First-principles data

- Cd₄MgS₄Te (I4̄m2): r2SCAN meta-GGA lowest Γ-point phonon frequency excluding acoustic modes (imaginary reported as negative) 30.78 cm-1, average κL at room temperature 3.884 W/m·K, in-plane (⊥ c) lattice thermal conductivity at room temperature 4.692 W/m·K, average κL at room temperature (isotopically pure) 3.980 W/m·K
- In₃Ir₂Ag (P4/mmm): GGA-PBEsol (remark: without LO-TO splitting) maximum zone-center phonon frequency (no LO-TO splitting) 186 cm-1
- Al3GaS4Te2 (Cm): GGA-PBEsol (remark: doubtful: the gap is so narrow that the bands may be crossed or inverted) calculated electronic band gap 0.02 eV
- Mg₃CdSSeTe₂ (Cm), at 2 GPa: r2SCAN meta-GGA longest center-to-vertex distance in the Mg coordination polyhedron 2.730 Å, volume strain εV -3.993 %